DFT results

Formula  Space group  Theory  Heat of formation [eV per atom]
Sc₄CNO₂  I4/mmm  MACE-MPA-0 (machine-learned potential)  -2.3
Ca₂Zn₃S₄Se  I-4m2  vdW-DF2  -1.4
Cu2HgSiSSe3  Cm  HSE06  -0.4
HfAgGa₂  P4/mmm  LDA  -0.4